Computed values

Calculations on FeCo2Pt (C2/m) with PBEsol yield a magnetic moment of 1.64 μ_B/atom.
With LDA, we obtain for Mn2Sb2Te5 (P-3m1) (ferromagnetic (10-11) planes stacked antiferromagnetically) a magnetic moment of 0.00 μ_B/atom.
With PBE, we obtain for ZnVO2S (P4/mmm) a magnetic moment of 0.14 μ_B/atom.
With PBE, we obtain for TiVS4 (P-3m1) (on the lattice of HfVS4) a magnetic moment of 0.17 μ_B/atom.